Computed values

According to DFT (r2SCAN), Ti4Pt2CN2 (P-3m1) has a magnetic moment per atom of 0.00 μ_B/atom.
At the DFT (r2SCAN) level, SrThSc₂PtGeN (P4/nmm) shows a magnetic moment per atom of 0.00 μ_B/atom.
At the DFT (r2SCAN) level, AcRh2Ge (Cmcm) shows a magnetic moment per atom of 0.00 μ_B/atom.
According to DFT (r2SCAN), Na₂ThP₂ (P3̄m1) has a magnetic moment per atom of 0.00 μ_B/atom.